{"compound": "non-crystalline In–Ga–Zn oxide with [In]:[Ga]:[Zn] = 1:4:1", "system": "In atom (bonded to 6 O; 3.98 Å from the defect) at an O vacancy holding one H (charge -1; as H on metal; the missing O was bonded to 3 Ga; nearest metals Ga at 1.5 Å, Ga at 2.1 Å, Ga at 2.4 Å, Ga at 3.7 Å and Ga at 3.8 Å)", "method": "LAK on r2SCAN geometries", "remark": "such values missed their lab check, which had only other elements; a learned potential made the glass; metals trap two of the electrons, and in HSE06 such forms are almost never as stable as charge +1", "C_Q(¹¹⁵In) [MHz]": 226}
{"compound": "amorphous InZnO_x (In/Zn = 1/2)", "system": "In atom (bonded to 5 O; 3.35 Å from the defect) at an O vacancy holding one H (charge -1; as H on metal; the missing O was bonded to 5 Zn; nearest metals Zn at 1.8 Å, Zn at 1.9 Å, Zn at 2.1 Å, Zn at 2.2 Å and Zn at 2.3 Å)", "method": "HSE06 on r2SCAN geometries", "remark": "such values missed their lab check, which had only other elements; a learned potential made the glass; it may ionize in a larger cell; metals trap two of the electrons, and in HSE06 such forms are almost never as stable as charge +1", "C_Q(¹¹⁵In) [MHz]": -169}
{"compound": "amorphous In-Ga-Zn oxide (In:Ga:Zn = 1:3:6)", "system": "In atom (bonded to 5 O at 2.10 to 2.18 Å), defect-free, quenched sample 5", "method": "r²SCAN", "remark": "such values missed their lab check, which had only other elements; a learned potential made the glass", "C_Q(¹¹⁵In) [MHz]": 330, "electric field gradient asymmetry parameter": 0.47}
{"compound": "non-crystalline In–Ga–Zn oxide with [In]:[Ga]:[Zn] = 5:1:3", "system": "In atom (bonded to 5 O; 3.80 Å from the defect) at two interstitial H from a split H2 (charge 0; as one H on metal and a hydroxyl; the metals nearest to either H are Zn at 1.7 Å, Zn at 2.0 Å, In at 2.5 Å, In at 2.6 Å and In at 2.6 Å)", "method": "r²SCAN", "remark": "such values missed their lab check, which had only other elements; a learned potential made the glass; the sign means little, as η is near 1", "C_Q(¹¹⁵In) [MHz]": -158, "electric field gradient asymmetry parameter": 0.97}